Computed values

β-Si3N4(0001) with 6.0 F and 6.0 NH per nm², etch step (*N)2SiF2 + Cl(g) → (*N)SiClF2 + *N• (Cl• breaking the Si-N back bond, from the Si side; once the site has reacted with 1 HF; the site also has a dative bond to *NH2), 1.50 nm² cell by RPBE//r2SCAN+rVV10 (remark: r2SCAN+rVV10 missed its lab check on barriers; any barrier to the etchant's arrival is left out; semilocal DFT tends to lower or remove radicals' barriers; the saddle covers only a later part of the step; the saddle may be that of another motion; without the halogen atom's spin-orbit coupling) -> ΔETS (relative to the separated reactants) -0.06 eV
amorphous 3:1:1 indium-gallium-zinc oxide, O atom (of a hydroxyl; neighbours Zn at 2.02 Å (which has 4 O), In at 2.19 Å (6 O), In at 2.35 Å (6 O); H at 0.990 Å; 0.99 Å from the defect) at interstitial H (charge +1; as a hydroxyl; nearest metals Zn at 2.3 Å, In at 2.6 Å, In at 2.6 Å, In at 2.6 Å and In at 3.0 Å) by HSE06 on r2SCAN geometries (remark: such values missed their lab check; a learned potential made the glass; the structure isn't a minimum in HSE06; includes a lasting rearrangement of the glass; the sign means little, as η is near 1) -> ¹⁷O C_Q 4.72 MHz, asymmetry ηQ of the quadrupole coupling tensor 0.95
single Cr atom adsorbed at an A-type, square-microfaceted step of Cu(111) by r2SCAN+rVV10 -> nearest-neighbor Cu distance at the step foot 2.56 Å, adatom Bader charge at the step's foot 0.59 e, magnitude of the Hirshfeld-partitioned spin moment at the step foot 4.36 μ_B
cubic yttrium oxide, nickel substituting for yttrium (Ni(Y)), 6-fold O-coordinated Y site, mean distance 2.28 Å, total magnetic moment 2 μB for q = -1 and 1 μB for q = -2, metastable configuration for q = -2 by HSE06 (remark: one vibration describes it poorly; the host also self-traps holes; such values missed their lab check) -> photoluminescence linewidth at 0 K for recombination of a valence-band hole with the defect in charge state -2 0.45 eV
NH₂/H-terminated GaN(101̄0) (one NH₂ on each surface Ga, one H on each surface N), band of the N-H stretch of weakly hydrogen-bonded NH bonded to Ga and Si (one mode per cell) at the reacting site after the step N-H* + SiMe3(NMe2) → N-SiMe3* + HNMe2, supercell cross-section 1.0 nm² by PBEsol (remark: not checked against measurements; another conformer than in r2SCAN+rVV10; the product may have lower forms) -> infrared band strength per cell for out-of-plane polarisation 7.6 km/mol
Ge(100)-p(2×2) (clean, buckled dimers), Al atom (bonded to O and 2 C, and to Ge of the surface) of intact adsorbed AlMe2(OiPr), adsorbed at an areal density of 0.78/nm² by r2SCAN ΔSCF on r2SCAN+rVV10 geometries (remark: not checked against measurements) -> Al 2p3/2 CLS (ref. Al bonded to O and 2 C in gas-phase DMAI) -1.83 eV, initial-state part of the Al 2p3/2 shift (relative to Al bonded to O and 2 C in gaseous AlMe2(OiPr)) 0.42 eV, screening contribution to the Al 2p3/2 CLS vs. Al bonded to O and 2 C in gas-phase Me2AlOiPr -2.25 eV
m-zirconia, gallium substituting for zirconium (Ga(Zr)), charge +1, spin 1, about C1 symmetry, nucleus: O with 3 Zr at 2.08 to 2.18 Å and 1 O at 2.32 Å, 5.13 Å from the atom with the most spin by HSE06 (remark: a lower, rearranged state exists) -> ¹⁷O HFC principal value Aii (lowest in magnitude) -0.33 MHz, ¹⁷O principal hyperfine coupling constant (middle by magnitude) -0.76 MHz, largest-magnitude principal value of the ¹⁷O hyperfine tensor -60.2 MHz, core contribution to the ¹⁷O Fermi contact term 17.0 MHz
rutile germanium dioxide in P4₂/mnm, ruthenium substituting for germanium (Ru(Ge)) by r2SCAN (remark: this charge state isn't settled) -> nearest-neighbor Ru-O distance (charge state +1) 1.93 Å, off-center displacement of Ru (charge state +1) 0.00 Å
added Zn atom in a-Ga₂O₃, charge q = +2, average of all cells by r2SCAN (remark: not checked against measurements; a learned potential made the glass) -> activation barrier for moving 10 Å from the ground-state site 2.68 eV
threefold-coordinated Si atom bonded to one Ge, one O and one Si near the interface of SiO₂ with Si₀.₅Ge₀.₅(001) pseudomorphically strained to Si, 0.7 Å into the Si0.5Ge0.5 from interface 2, total charge 0, reaction: Si-H + H2O → Si-OH + H2 by r2SCAN+rVV10 + transition-state theory with a kT/h prefactor (remark: one path at one site in one model; an end point may not be fully relaxed; not checked against measurements) -> log10(kf/s⁻¹) with zero-point energy correction at 125 °C -4.2, log10(kf/s⁻¹) with zero-point energy correction at 400 °C 3.0, log10(k_rev/s⁻¹) with zero-point energy correction at 125 °C -5.0, log10(k_rev/s⁻¹) with zero-point energy correction at 400 °C 2.6
orthorhombic YAl in Cmcm, randomly located aluminum vacancy defects (V_Al), mean over directions with stationary atoms, defect-to-lattice-site ratio 6.2:100, or 12% of the aluminum positions by r2SCAN + Kubo-Greenwood on PBEsol geometries (remark: even the perfect host changes shape in PBEsol, so it may not keep this structure; many defects may have changed form on relaxing; a cell changed shape, which a film might not allow; not fully relaxed) -> residual resistivity ρ0 132 uOhm cm, specific residual resistivity of the defects ρ0/c 21 μΩ cm per % of sites
SiH₂(OH)-SiF₃ + HO₂⁻ reaction in water (Si–Si bond oxidation, silicon cluster model), 3 additional explicit water molecules, 1 M etchant, stepwise oxidation by PBE0-D3(BJ)/SMD//B3LYP-D4 (remark: this method missed its lab check; the change with temperature is unreliable; counts from a minimum that may not be reached) -> log10 of the Eyring rate constant per bond (s⁻¹) at 80 °C and 1 M etchant 5.0
WO(C₂H₄)Cl₃* → WOCl₃* + C₂H₄* on W(110) by harmonic transition-state theory on optB88-vdW//rev-vdW-DF2 (remark: the same calculation in rev-vdW-DF2 missed its lab check on barriers; only an estimate, as no saddle converged) -> decadic logarithm of the forward rate coefficient in s⁻¹ at 300 °C 5.5, decadic logarithm of the forward rate coefficient in s⁻¹ at 400 °C 6.7, log10(k_rev/s⁻¹) at 300 °C, per site at unit coverages -2.1
InAlP₂ (space group P-4m2) in which Mg replaces 6.25% of the In atoms (6.8×10²⁰ cm⁻³), ordered alloy, periodically repeated neutral dopants, lattice constants fixed at the undoped r2SCAN values, no SOC by r2SCAN (remark: not checked against measurements) -> free-hole-to-acceptor ratio p/NA 1
amorphous In-Ga-Zn oxide (In:Ga:Zn = 1:4:1), Ga atom (bonded to 4 O; 3.94 Å from the defect) at an O vacancy (charge 0; the missing O was bonded to 1 Ga and 2 Zn; nearest metals Zn at 1.5 Å, Ga at 1.7 Å, Zn at 1.9 Å, Ga at 3.2 Å and In at 3.6 Å) by LAK on r2SCAN geometries (remark: such values missed their lab check; a learned potential made the glass; includes a lasting rearrangement of the glass) -> NQCC C_Q for Ga-71 17.5 MHz
amorphous indium-zinc oxide (1:5 In:Zn), O atom (neighbours Zn at 2.02 Å (which has 5 O), Zn at 2.05 Å (5 O), In at 2.20 Å (6 O), In at 2.26 Å (5 O)), quenched sample no. 2, free of defects, convolved with a 1 eV broadening function, energies calibrated on the observed peak of ZnO by r2SCAN with a full core hole (remark: such values missed their lab check; a learned potential made the glass) -> onset energy of the oxygen K-edge NEXAFS spectrum at the 0.25 Mb level 531.40 eV, O K-edge absorption centroid position in the 528–548 eV window 538.38 eV, 1st peak energy in O K-XANES (of 2 peaks) 534.3 eV, absorption peak position E_peak at the O K edge (peak 2 of 2) 538.9 eV